* amorphous SiO2 with 4.1 OH per nm², surface O atom (bonded to H and Si, and to Al of the adsorbate; donating an H bond to O; 1.3 Å below the adsorbate-free surface's top heavy atom) beside intact adsorbed AlEt3, coverage 0.69 per nm²: HSE06 ΔSCF on r2SCAN+rVV10 geometries (remark: its lab check passed, but had no case like this; one small patch, and a learned potential made the glass; the surface is metastable, as it has a lower form; at best metastable, as a reacted form is lower) O 1s core-electron binding energy (CEBE) from the adsorbate-free substrate's vacuum level on a scale anchored to one measured line 539.34 eV, O 1s binding energy shift relative to the substrate peak 1.17 eV